First-principles data

Crystal	Symmetry	Case	Method	Maximum host-atom displacement [Å]
Sr2CaAg2Al7	C2/m, no. 12	point defect Sr_{i} (q = 0), 36-atom host supercell	r2SCAN meta-GGA	1.383
Y6Al2N	Fm-3m	neutral H interstitial, 36-atom cell	r2SCAN meta-GGA	0.007
Sc4CSe3	Cmmm, no. 65	point defect V_{Sc} (q = 0) (12-fold site), 32-atom host supercell	r2SCAN meta-GGA	0.266
Sr3Mg2In9	C2/m, no. 12	point defect B_{i} (q = 0), 28-atom host supercell	r2SCAN meta-GGA	0.698
Ni4AuGa3	P4/mmm, no. 123	point defect Ni_{Ga} (q = 0) (site 2 of 3), 32-atom host supercell	r2SCAN meta-GGA	0.065
ZrCuGa	P-6m2, no. 187	point defect Cu_{i} (q = 0), 36-atom host supercell	r2SCAN meta-GGA	0.352
Rh2MoO6	P4_2/mnm, no. 136	point defect O_{i} (q = 0), 36-atom host supercell	r2SCAN meta-GGA	0.678
CsLiCu2Br4	I222, no. 23	point defect Cs_{i} (q = 0), 32-atom host supercell	r2SCAN meta-GGA	0.560
MgHfPtZn	F-43m, no. 216	point defect N_{i} (q = 0), 32-atom host supercell	r2SCAN meta-GGA	0.411
WMo3SSe7	P3m1, no. 156	point defect Se_{i} (q = 0), 36-atom host supercell	r2SCAN+rVV10	1.719
BaMg2PtAu	I4mm, no. 107	point defect C_{i} (q = 0), 25-atom host supercell	r2SCAN meta-GGA	0.281
Ta2NbNi3Al6	Cm, no. 8	point defect Nb_{Al} (q = 0) (site 3 of 6), 36-atom host supercell	r2SCAN meta-GGA	0.172
NaAlPH	P6_3mc, no. 186	point defect Cu_{i} (q = 0), 72-atom host supercell	r2SCAN meta-GGA	0.356
W2S3Se	Imm2, no. 44	point defect O_{i} (q = 0), 24-atom host supercell	r2SCAN+D3(BJ)	0.274
Hf9TiIn2	P4/mmm	neutral In interstitial, 24-atom cell	r2SCAN meta-GGA	2.562
HfPtGe	Pnma, no. 62	point defect H_{i} (q = 0), 24-atom host supercell	r2SCAN meta-GGA	0.270
ruthenium triiodide (RuI3)	P6_3/mcm, no. 193	point defect I_{i} (q = 0), 24-atom host supercell	r2SCAN+D3(BJ)	0.722
SrCaY4S8	R3m	neutral S interstitial, 28-atom cell	HSE06 hybrid DFT	0.934
Cu2InO4	I4_1/a, no. 88	point defect He_{i} (q = 0), 28-atom host supercell	r2SCAN meta-GGA	0.294
potassium calcium trichloride (KCaCl3)	Cmcm, no. 63	point defect V_{Cl} (q = 0) (site 1 of 2), 30-atom host supercell	r2SCAN meta-GGA	0.099
Ba4Au3Al	Pmm2, no. 25	point defect Al_{Au} (q = 0) (site 1 of 3), 32-atom host supercell	r2SCAN meta-GGA	0.221
SnGe6Se3Te4	Cm	neutral H interstitial, 56-atom cell	r2SCAN meta-GGA	0.621
YAlCO	P6_3mc, no. 186	point defect V_{O} (q = 0), 32-atom host supercell	r2SCAN meta-GGA	0.132
Sr4PtPd5P6	Immm, no. 71	point defect P_{i} (q = 0), 32-atom host supercell	r2SCAN meta-GGA	0.611